Simulation summary

C interstitial at the asymmetric Σ33 (-2 -13 5)/(-3 -3 2) grain boundary in bcc Mo (misorientation angle 33.6°), MLIP stability rank 8/76 (rank 1 most stable), solute coverage 0.72 atoms/nm² | GGA-PBEsol (remark: not checked against measurements) | solute segregation energy with respect to the most stable solute site in bulk Mo (negative for attraction) -1.81 eV
gas-phase reaction GaBr3 + H2O → GaBr2(OH) + HBr | transition-state theory on ωB97M-V (remark: not checked against measurements; the saddle lies below the separated products; the barrier from the reactants' complex may be much higher) | log10 k_eff (s⁻¹) per molecule at 100 Pa co-reactant pressure and 200 °C -1.6 | log10 k_eff (s⁻¹) per molecule at 100 Pa co-reactant pressure and 300 °C -0.7 | log10 k_eff (s⁻¹) per molecule at 100 Pa co-reactant pressure and 400 °C -0.1
bare Cu(111), bis(cyclopentadienyl)cobalt adsorbed on a full inhibitor layer of acetylacetone (enol) (bound by Hacac → C5H7O2* + ½ H2; 2.7 per nm²), less one molecule per cell,, 1.48 nm² cell | transition-state theory on r2SCAN+rVV10 (remark: not checked against measurements; with estimated vibrations) | activation energy for molecular desorption from the Arrhenius equation at 250 °C 0.95 eV | log10 of the frequency factor for molecular desorption in s⁻¹ at 250 °C 16.5 | decadic logarithm of the molecular desorption rate constant in s⁻¹ at 150 °C 5.2 | decadic logarithm of the molecular desorption rate constant in s⁻¹ at 250 °C 7.4 | decadic logarithm of the molecular desorption rate constant in s⁻¹ at 350 °C 8.8
amorphous Ta2O5 with 4.7 OH per nm², inhibitor layer of pyridine (bound by pyridine → pyridine*), 1.27 nm² cell | HSE06-D3(BJ)//r2SCAN+rVV10 (remark: r2SCAN+rVV10 missed its lab check on layers' densities and losses; one more molecule would fit; one patch of a glass that a learned potential made; the slab has a lower form) | mean reaction energy of the molecules added between 0.8 and 1.6 per nm² -1.31 eV | mean reaction energy of the molecules added between 1.6 and 2.4 per nm² -0.89 eV